DFT results

r2SCAN on HSE06 geometries run on alpha-Al2O3 (R-3c), Y on Al's site next to Y on Al's site, charge -1, spin 1/2, about C1 symmetry, nucleus: O with 4 Al at 1.91 to 2.06 Å, 3.05 Å from the atom with the most spin finished: nuclear quadrupole coupling constant of ¹⁷O = 1.37 MHz, net unpaired spin inside the atomic Voronoi polyhedron = 0.017 electrons
DD-PBE0 on HSE06 geometries run on ordered Hf0.5Zr0.5O2 (Pc), defect pair of zirconium-site lanthanum and hafnium-site tantalum, polar orthorhombic phase, Hf and Zr in alternate (001) planes, charge -1, spin 1/2, about C1 symmetry, nucleus: O with 1 Ta at 2.14 Å, 2 Zr at 2.14 to 2.29 Å and 1 Hf at 2.20 Å, 2.14 Å from the atom with the most spin (remark: the sign means little, as η is near 1) finished: nuclear quadrupole coupling constant of ¹⁷O = -1.05 MHz
r2SCAN on HSE06 geometries run on quartz (SiO2) (P3221), defect pair of oxygen-site sulfur and oxygen-site sulfur, charge +1, spin 1/2, about C2 symmetry, nucleus: O with 2 Si at 1.60 to 1.62 Å, 2.89 Å from the atom with the most spin, mean of 2 alike finished: nuclear quadrupole coupling constant of ¹⁷O = -4.89 MHz, net unpaired spin inside the atomic Voronoi polyhedron = 0.025 electrons
HSE06 hybrid DFT run on monoclinic HfO2, defect pair of oxygen-site carbon and hafnium-site magnesium, charge 0, spin 1, on the O site with 3 Hf at a mean 2.08 Å, about C1 symmetry, nucleus: O with 3 Hf at 2.02 to 2.11 Å, 2.73 Å from the atom with the most spin (remark: the ground state is unsure; the sign means little, as η is near 1) finished: nuclear quadrupole coupling constant of ¹⁷O = -0.83 MHz, asymmetry parameter η = 0.93
r2SCAN on HSE06 geometries run on rutile GeO2 (P42/mnm), germanium-site yttrium, charge 0, spin 1/2, about Cs symmetry, nucleus: O with 3 Ge at 1.87 to 1.92 Å, 2.52 Å from the atom with the most spin, mean of 2 alike finished: nuclear quadrupole coupling constant of ¹⁷O = 7.08 MHz, net unpaired spin inside the atomic Voronoi polyhedron = 0.045 electrons
r2SCAN on HSE06 geometries run on monoclinic ZrO2, defect pair of zirconium-site lanthanum and hydrogen in an interstitial position, charge -1, spin 1/2, about C1 symmetry, nucleus: O with 4 Zr at 2.14 to 2.26 Å, 2.19 Å from the atom with the most spin (remark: this charge is never the stable one) finished: nuclear quadrupole coupling constant of ¹⁷O = -0.66 MHz, net unpaired spin inside the atomic Voronoi polyhedron = 0.073 electrons
r2SCAN on HSE06 geometries run on MgO (Fm-3m), F on O's site next to a vacancy of Mg, charge +2, spin 3/2, about C2v symmetry, nucleus: O with 6 Mg at 2.08 to 2.14 Å, 5.12 Å from the atom with the most spin, mean of 2 alike (remark: HSE06, which gave the structure, may spread the hole too far) finished: nuclear quadrupole coupling constant of ¹⁷O = -0.76 MHz, net unpaired spin inside the atomic Voronoi polyhedron = 0.039 electrons
r2SCAN on HSE06 geometries run on beta-Ga2O3 (C2/m), defect pair of gallium-site zinc and gallium-site zinc, charge -1, spin 1/2, on the Ga site with 4 O at a mean 1.84 Å and the Ga site with 4 O at a mean 1.84 Å, about Cs symmetry, nucleus: O with 1 Ga at 1.97 Å and 2 Zn at 1.99 Å, with the most spin finished: nuclear quadrupole coupling constant of ¹⁷O = -10.5 MHz, net unpaired spin inside the atomic Voronoi polyhedron = 0.741 electrons